When C4Se6 [P2_1/c] is calculated with r²SCAN+D3(BJ), the median optical transition energy is 4.407 eV.

When C4H9NO4Se [Pc] (2 GPa) is calculated with r2SCAN, the hole effective mass (harmonic mean over directions) is 1.772 m_0.